## K17Fe5O16 (010) [No. 8], K-terminated, with K and O beneath
r²SCAN+U results
shift of the outer K atoms toward the vacuum, relative to the slab midplane: -0.22 Å

## ScTi9N9 (010) [No. 2], terminated by a half layer of Ti, with TiN beneath
r²SCAN results
shift of the outer Ti atoms toward the vacuum, relative to the slab midplane: -0.23 Å

## SrPdIn2 [No. 63], isolated Au solute atom
r²SCAN results
remark: it replaces Pd
solution energy E_sol at solute saturation: 0.07 eV
volume change ΔV: 4.7 Å³ per solute atom

## WMoSe2S2 [P-6m2], W on Mo's site, in the growth that favours it most
r²SCAN+rVV10 with HSE06 band edges results
midgap formation energy: 0.02 eV

## beta-NaFeO2-type MgSiN2, silicon on the magnesium site (Si_Mg)
r²SCAN with HSE06 band edges results
number of unpaired electrons per defect of charge +2: 0.00
number of unpaired electrons per defect of charge 0: 0.00
number of unpaired electrons per defect of charge -1: 1
number of unpaired electrons per defect of charge -2: 0.00

## cotunnite-type CaF2, neutral calcium vacancy defect (Vac_Ca), Ca-rich regime
r²SCAN results
E_form: 14.64 eV

## wurtzite GaN, migration of the Y_Ga–Vac_Ga pair, q=-3
r²SCAN results
migration energy barrier E_m parallel to the (0 0 1) plane: 2.50 eV
energy of the highest-lying transition state in which the impurity atom moves: 0.33 eV
upper-bound estimate of the three-dimensional migration energy barrier: 2.63 eV

## K4Fe2O5 (011) [No. 14], O-terminated, with K beneath, from the bulk band edges
r²SCAN+U results
ionisation energy: 3.49 eV

## Cr1.5Nb0.5GaC [P63/mmc], random alloy
r²SCAN results
heat of formation: -0.19 eV per atom

## GaVO2 [No. 166]
r²SCAN results
net spin moment: 0.00 μB per atom

## monoclinic HfO2, hydrogen-nitrogen pair (H_i–N_i)
HSE06 results
remark: the host may rearrange around H_i–N_i(-4); H_i–N_i(-4) may not be converged; H_i–N_i can rearrange into a lower defect
metastable transition level (3-/4-) above E_v: 3.01 eV
metastable transition level (3-/4-) below E_c: 2.68 eV

## ordered Mg0.5Hg0.5S (10-10) [No. 156], terminated by a half layer of MgS, with HgS beneath, from the bulk band edges
r²SCAN results
EA: 4.74 eV